DFT results

1. Au$_4$Si(110) surface (space group I$\bar{4}$2m), film 8.0 angstroms in thickness: HSEsol density of states within about 0.2 eV of the Fermi level 0.092 states/eV per atom